DFT results

With r2SCAN+D3(BJ), we obtain for HfTa$_2$TiSe$_8$ (space group #8) an average interlayer spacing of 6.195 Å.
Calculations on Nb$_2$Mo$_2$S$_3$Se$_5$ (space group #8) with r2SCAN+D3(BJ) yield an average interlayer spacing of 6.277 Å.
Calculations on Nb$_2$WS$_5$Se (space group #8) with r2SCAN+D3(BJ) yield an average interlayer spacing of 6.126 Å.
Calculations on Sn$_3$Se$_3$S (space group #11) with r2SCAN+rVV10 yield an average interlayer spacing of 8.747 Å.
With r2SCAN+D3(BJ), we obtain for HfTiSSe$_3$ (space group #12) an average interlayer spacing of 6.056 Å.
Calculations on Bi$_2$Sb$_2$S$_3$Te$_3$ (space group #10) with HSE06+D3 yield an average interlayer spacing of 10.27 Å.
Calculations on KSnFBr$_2$ (space group #11) with HSE06+D3 yield an average interlayer spacing of 8.321 Å.
Calculations on W$_3$Mo$_2$S$_7$Se$_3$ (space group #8) with r2SCAN+D3(BJ) yield an average interlayer spacing of 6.307 Å.
Calculations on Hf$_2$Se$_3$Te (space group #6) with HSE06+D3 yield an average interlayer spacing of 6.512 Å.
With HSE06+D3, we obtain for MgBrAt (space group #12) an average interlayer spacing of 6.949 Å.
With HSE06+D3, we obtain for CdClI (space group P21/m) an average interlayer spacing of 6.848 Å.
With HSE06+D3, we obtain for Sb$_6$SSe$_3$Te$_5$ (space group #8) an average interlayer spacing of 10.07 Å.
With r2SCAN+D3(BJ), we obtain for Bi$_5$SbS$_2$Te$_7$ (space group #8) an average interlayer spacing of 10.33 Å.
With r2SCAN+D3(BJ), we obtain for PtNb$_2$Se$_6$ (space group #12) an average interlayer spacing of 6.183 Å.
Calculations on Hf$_2$SnSe$_5$Te (space group #8) with HSE06+D3 yield an average interlayer spacing of 6.478 Å.
Calculations on W$_2$S$_3$Se (space group #11) with rev-vdW-DF2 yield an average interlayer spacing of 6.319 Å.
Calculations on Mg$_2$BrI$_3$ (space group #6) with HSE06+D3 yield an average interlayer spacing of 6.979 Å.
With r2SCAN+rVV10, we obtain for NiNb$_2$S$_6$ (space group #12) an average interlayer spacing of 5.885 Å.
With r2SCAN+rVV10, we obtain for Mg$_2$MnCl$_6$ (space group #12) an average interlayer spacing of 5.824 Å.
Calculations on TiMoS$_4$ (space group #8) with r2SCAN+D3(BJ) yield an average interlayer spacing of 5.973 Å.
With r2SCAN+D3(BJ), we obtain for PtTa$_2$S$_2$Se$_4$ (space group #12) an average interlayer spacing of 6.049 Å.
With r2SCAN+D3(BJ), we obtain for HfSSe (space group #12) an average interlayer spacing of 6.078 Å.
Calculations on a two-dimensional (2D) nanosheet of Ge$_2$SeTe (space group #26) (3 layers) with r2SCAN+rVV10 (remark: doubtful: the cells may differ in a second way, such as a distortion that only some of them made, so their differences needn't come from the stated change) yield an average interlayer spacing of 6.017 Å.
Calculations on MgZnBi (space group #12) with rVV10 yield an average interlayer spacing of 7.412 Å.
Calculations on Sn2S2SeTe (space group Pm) with r2SCAN+D3(BJ) yield an average interlayer spacing of 6.232 Å.
Calculations on Hf$_2$NbSnS$_8$ (space group #10) with r2SCAN+D3(BJ) yield an average interlayer spacing of 5.872 Å.
With r2SCAN+D3(BJ), we obtain for Al$_3$B$_5$N$_5$P$_3$ (space group #8) an average interlayer spacing of 11.32 Å.
Calculations on CuTeSeCl (space group P21/c) with HSE06+D3 yield an average interlayer spacing of 5.281 Å.
With r2SCAN+D3(BJ), we obtain for Nb3ReSe8 (space group Cm) an average interlayer spacing of 6.435 Å.
Calculations on CoCrS2Br2 (space group P21/m) with r2SCAN+rVV10 yield an average interlayer spacing of 7.925 Å.
Calculations on InGa3Se3S (space group Pm) with r2SCAN+D3(BJ) yield an average interlayer spacing of 8.096 Å.
Calculations on Hf2PtSe4Te2 (space group Cm) with HSE06+D3 yield an average interlayer spacing of 6.390 Å.